DFT results

- TaWCo3Ni3 (space group Amm2): LDA (remark: doubtful: it includes the strain energy of another functional's geometry) energy of formation -0.3 eV/atom
- Eu2Zn2GeSn (space group P-6m2): PET-OMat-S (machine-learned potential) energy of formation -0.5 eV/atom
- La2OsRu2Ni (space group C2/m): optPBE-vdW energy of formation -0.2 eV/atom
- FePdAl2 (space group P4/mmm): HSE06 energy of formation -0.5 eV/atom
- La3NbO7 (space group Cmcm): MACE-MPA-0 (machine-learned potential) energy of formation -3.5 eV/atom
- Ba4WSnO8 (space group P4/mmm): PBEsol energy of formation -2.5 eV/atom
- C18H10Te4 (space group P-1): PBEsol (remark: doubtful: it includes the strain energy of another functional's geometry) energy of formation 0.2 eV/atom
- BaSrPt2Ga3 (space group Cm): PBEsol energy of formation -0.7 eV/atom